DFT results

Calculations on Ti6GaGe [Fm-3m] with r2SCAN yield a bulk modulus B0 of 119 GPa.
With r2SCAN, we obtain for Ir2Os6NbTa [C2, No. 5] a density of 20.29 g/cm³, an E_compound − E_competing phases of 78 meV per atom, an E_coh of 7.88 eV per atom and a density of states at the Fermi energy of 0.60 per eV per atom.
With r2SCAN+rVV10, we obtain for CaBaCl4F16 [I-4, No. 82] an E_compound − E_competing phases of 26 meV per atom.
With r2SCAN+U+rVV10, we obtain for PdFeSbO5 [P2/m, No. 10] a maximum local moment m_max of 3.99 μB, a μ_0M_s of 0.00 T and an energetic preference for ferromagnetism over the lowest-lying alternative ordering of -29 meV per magnetic atom.
With r2SCAN, we obtain for Ni10Co7Fe6Si7O40 [Cm] a bulk modulus B0 of 208 GPa.
Calculations on LaInGa2O6 [Pbcn] with r2SCAN yield a magnetization M of 0.00 μ_B/atom.
With r2SCAN+rVV10, we obtain for MgCN2 [Cmcm] an average volume per atom of 11.8 Å^3/atom.
With r2SCAN, we obtain for TcVO4 [I41md, No. 109] an energy of the lowest non-altermagnetic order relative to the lowest altermagnetic order of -13.9 meV per magnetic atom.
With r2SCAN+rVV10, we obtain for PNSe [Cmc21] (no spin) an enthalpy of formation of -0.19 eV per atom.
With HSE06, we obtain for SnMnCs2Cl6 [Fm-3m, No. 225] a calculated band gap of 3.46 eV.
With PBEsol+DMFT at 600 K with a fixed double counting, paramagnetic, we obtain for SnTi2 [P63/mmc, No. 194] (double counting: fixed, bands: pbesol, kelvin: 600) an Eg (DMFT, paramagnetic) of 0.0 eV, a maximum persistent local magnetic moment along one axis in the paramagnetic state (DMFT) of 0.25 μB and a largest instantaneous local magnetic moment along one axis from DMFT of 1.70 μB.
Calculations on RuSiO5 [P1, No. 1] with r2SCAN+rVV10 yield an average volume per atom of 12.4 Å^3/atom.
With HSE06, we obtain for Cr3FeN8 [P-6m2, No. 187] a calculated Eg^dir of 0.71 eV.
Calculations on YPt4In [F-43m] with r2SCAN yield a calculated band gap of 0.00 eV.
Calculations on In2NiSb3 [Cmc21, No. 36] with r2SCAN+rVV10 yield a magnetization M of 0.00 μ_B/atom.
With r2SCAN+rVV10, we obtain for the (011) surface plane of MgHfO4H2 [P21/c, No. 14] a surface energy σ of 1.29 J m⁻².
With r2SCAN+rVV10, we obtain for Ca7Pm5Tl2Sn2N4 [P2/m] an enthalpy of formation of -1.07 eV per atom.
Calculations on Cu2CaO3 [Pmmn, No. 59] with r2SCAN+U yield a bulk modulus B0 of 64 GPa.
With r2SCAN+rVV10, we obtain for Cr3TeSe2 [P63/mmc, No. 194] a density of 6.02 g/cm³, an E_compound − E_competing phases of 61 meV per atom, an E_coh of 3.75 eV per atom and a density of states at the Fermi energy of 0.36 per eV per atom.
With r2SCAN+rVV10, we obtain for GeSi2N4 [P-3m1] an enthalpy of formation of -0.86 eV per atom.
With r2SCAN, we obtain for Rh2Co [R-3m, No. 166] (remark: the magnetic order is undecided) a maximum local moment m_max of 2.09 μB, a μ_0M_s of 0.00 T, a magnitude of the spin polarisation P at the Fermi energy of 0.00 % and an energetic preference for ferromagnetism over the lowest-lying alternative ordering of -2 meV per magnetic atom.
With r2SCAN, we obtain for MoGe3P5 [P63/mmc] a density of 4.18 g/cm³, an E_compound − E_competing phases of 61 meV per atom and an E_coh of 3.96 eV per atom.
With r2SCAN, we obtain for Sc2W [P4/nmm] an average volume per atom of 21.9 Å^3/atom.
Calculations on InZn3N3 [P2/m, No. 10] with r2SCAN yield a magnetization M of 0.00 μ_B/atom.
With r2SCAN, we obtain for the (001) surface of KLiHgGe [P21/m] a valence band maximum below the vacuum level of 3.02 eV.
Calculations on Ru2TiP3 [Pnma, No. 62] with r2SCAN+rVV10 yield an enthalpy of formation of -0.80 eV per atom.
Calculations on PtRh2La3 [P21/m, No. 11] with r2SCAN yield an average volume per atom of 25.1 Å^3/atom.
Calculations on Ti2Cu3TlTe5 [Cmcm, No. 63] with r2SCAN yield an enthalpy of formation of -0.41 eV per atom.
Calculations on MnBiCsCl6 [P312, No. 149] with r2SCAN+U+rVV10 (remark: the magnetic order is undecided) yield a maximum local moment m_max of 4.51 μB, a μ_0M_s of 0.19 T and an energetic preference for ferromagnetism over the lowest-lying alternative ordering of 0.0 meV per magnetic atom.
Calculations on Rh2FeCuO5 [P-6m2, No. 187] with r2SCAN+U+rVV10 yield an average volume per atom of 11.2 Å^3/atom.
Calculations on tetragonal lithium manganese(III) oxide [I41/amd, No. 141] with r2SCAN+U yield a magnetization M of 0.00 μ_B/atom.
Calculations on GeRu2O6 [Cmmm, No. 65] with r2SCAN yield a maximum local moment m_max of 0.90 μB, a μ_0M_s of 0.00 T, a magnitude of the spin polarisation P at the Fermi energy of 0.00 % and an energetic preference for ferromagnetism over the lowest-lying alternative ordering of -46 meV per magnetic atom.